Computed values

* one Cu atom adsorbed on Si(111) with each topmost Si atom capped by a single H, no chemical reaction with the support: HSE06+D3(BJ)//r2SCAN+rVV10 (remark: the same calculation in r2SCAN+rVV10 missed its lab check; an atom lies within the surface) adatom adsorption energy vs. free atom, sign chosen so that positive means bound 1.71 eV
* isolated Mo adatom on the bare TaC(100) surface, no chemical reaction with the support: r2SCAN+rVV10 (remark: this method missed its lab check) adatom adsorption energy vs. free atom, sign chosen so that positive means bound 3.00 eV